First-principles data

| Compound | Space group | Case | Functional | Result |
|---|---|---|---|---|
| orthorhombic Sr₂Ag₂AsPO₈ | Amm2, no. 38 | uniaxially strained by +2% along [010], zero transverse strain | DFT (r2SCAN) | energy relative to the unstrained cell 2.408 meV/atom; uniaxial stress, positive in tension 2.589 GPa |
| Li5AuCu4 | Cmmm | - | DFT (r2SCAN) | volume 13.3 Å³ per atom |
| tetragonal Rb₂MgSiS₄ | I4̄2m, no. 121 | - | PET-OMAD-S (machine-learned potential) | elastic constant C44 11.05 GPa; Poisson's ratio (Hill average) 0.269; longitudinal speed of sound in a polycrystal 4.025 km/s; transverse speed of sound in a polycrystal 2.262 km/s; elastic Debye temperature 257.3 K |
| tetragonal Ir₄NiAu | P4/mmm, no. 123 | - | DFT-PBEsol | bulk modulus 296 GPa |